Task: estimate the harmonic transition-state theory on RPBE//rev-vdW-DF2 result for the reaction Ru(Cp)* + H* → Ru* + CpH* on Ru(0001) (remark: the saddle is only one stage's, and another may be higher; DFT didn't follow the whole path).
Answer: log10 of the forward rate constant in s⁻¹ (200 °C, per site at unit coverages) -13.0, log10 of the forward rate constant in s⁻¹ (300 °C, per site at unit coverages) -8.7, log10 of the forward rate constant in s⁻¹ (400 °C, per site at unit coverages) -5.8 and log10 of the backward rate constant in s⁻¹ (300 °C, per site at unit coverages) 3.4

Q: What does harmonic transition-state theory on RPBE//rev-vdW-DF2 give for the decomposition of surface-bound MoO(OH)Br$_2$ to surface-bound MoO$_2$Br$_2$ and hydrogen adatom on Mo(111) (remark: only an estimate, as no saddle converged)?
A: The log10 of the forward rate constant in s⁻¹ (200 °C) is 8.3, the log10 of the forward rate constant in s⁻¹ (300 °C) is 9.1, the log10 of the forward rate constant in s⁻¹ (400 °C) is 9.6 and the log10 of the backward rate constant in s⁻¹ (300 °C, per site at unit coverages) is 0.0.